DFT-HSE06 predicts that a pair made of La on the Hf site and the O vacancy in monoclinic HfO$_{2}$ (space group P2$_{1}$/c, #14) (O site surrounded by 3 Hf atoms averaging 2.08 Å away, m$_{tot}$(q = 0) = 1 μB, m$_{tot}$(q = -1) = 0 μB) (remark: such energies were too low in their lab check) has a vertical emission energy if radiative (electron capture at charge 0) of 0.21 eV and a vertical photoionization energy (electron release from charge -1) of 2.08 eV.
HISS predicts that Si on the N site in GaN (total spin moment of 0 μB in the +5 charge state and 1 μB in the +4 charge state) (remark: it has rearranged away from the named sites; one charge is never the lowest (negative U); the same atoms are lower as another defect; an unsure charge correction; such values missed their lab check) has a vertical emission energy if radiative (electron capture at charge +5) of 1.74 eV, a vertical photoionization energy (electron release from charge +4) of 3.76 eV, a vertical emission energy if radiative (hole capture at charge +4) of 0.30 eV and a vertical photoionization energy (hole release from charge +5) of 2.32 eV.
DD-r²SCAN predicts that Ir on the Si site in α-quartz SiO$_{2}$ (N↑ − N↓ equivalent to 2 μB at q = +1 and 3 μB at q = 0, higher-lying local minimum at q = +1) (remark: such values missed their lab check) has a vertical emission energy if radiative (electron capture at charge +1) of 6.31 eV, a vertical photoionization energy (electron release from charge 0) of 9.00 eV, a vertical emission energy if radiative (hole capture at charge 0) of 1.58 eV and a vertical photoionization energy (hole release from charge +1) of 4.27 eV.
DFT-HSE06 predicts that a carbon divacancy in 4H-SiC (kk configuration on C sites, total magnetic moment 0 μ_B for q = 0 and 1 μ_B for q = -1) (remark: such energies were too low in their lab check) has a vertical emission energy if radiative (electron capture at charge 0) of 0.34 eV, a vertical photoionization energy (electron release from charge -1) of 1.24 eV, a vertical emission energy if radiative (hole capture at charge -1) of 1.90 eV and a vertical photoionization energy (hole release from charge 0) of 2.80 eV.
DFT-r2SCAN gives a native N interstitial in β-Si$_{3}$N$_{4}$ (N↑ − N↓ equivalent to 1 μB at q = 0 and 0 μB at q = -1, higher-lying local minimum at q = -1) (remark: such energies were too low in their lab check) a vertical emission energy if radiative (electron capture at charge 0) of 1.82 eV, a vertical photoionization energy (electron release from charge -1) of 3.72 eV, a vertical emission energy if radiative (hole capture at charge -1) of 1.27 eV and a vertical photoionization energy (hole release from charge 0) of 3.16 eV.
DD-r²SCAN gives vanadium in an interstitial position in Si (total spin moment of 4 μB in the +1 charge state and 5 μB in the 0 charge state) (remark: the spin is unsure; this level is far from its measurements; such values missed their lab check) a vertical emission energy if radiative (electron capture at charge +1) of 0.26 eV, a vertical photoionization energy (electron release from charge 0) of 0.32 eV, a vertical emission energy if radiative (hole capture at charge 0) of 0.83 eV and a vertical photoionization energy (hole release from charge +1) of 0.88 eV.